rhombohedral MgCu2Zn4(0001) in #166, 18.5 Å thick layer
functional: r2SCAN+D3(BJ)-ATM
density of states within about 0.2 eV of the Fermi level: 0.256 states/eV per atom

tetragonal TaNb2O6(001) in #136, 8.7 Å thick layer
functional: r2SCAN+D3(BJ)
density of states within about 0.2 eV of the Fermi level: 0.413 states/eV per atom